Computed values

formula	symmetry	functional	ΔHf [eV atom⁻¹]	experiment
Fe3Cr3W8N16	P-3m1	r²SCAN	-0.5	-
SnGe2Si3	P-3m1, no. 164	r²SCAN	0.1	-
As2O5	C2/c, no. 15	HSE06	-1.1	As2O5 (P212121): formation enthalpy = -221.1 kcal/mol (298 K)
Al4Hf4NaC7	P-3m1, no. 164	r²SCAN	-0.6	-
HfTi3RhIr3GeSb3	R3m	r²SCAN	-0.9	-
Ga2Pt2O7	C2/m, no. 12	r²SCAN	-1.3	-
AlLiC	Pnma, no. 62	r²SCAN	-0.2	-
AgAlP2Se6	P-31c	HSE06	-0.4	-
VSbO5	P21/c, no. 14	r²SCAN	-1.9	-
NpThO4	P4/mmm, no. 123	r2SCAN+U	-4.0	-
TaNbNi6	P4/mmm	revTPSS	-0.3	-
Ca2ScTaO6	P21/m	r²SCAN	-3.5	-
TaY4N5	I4, no. 79	r²SCAN	-1.8	-
InBaO	Pmmm, no. 47	r²SCAN	-1.8	-
Ir8Hf3Mg4Sc	Pm-3m, no. 221	r²SCAN	-0.9	-
HfCu	Cm	r²SCAN	-0.1	-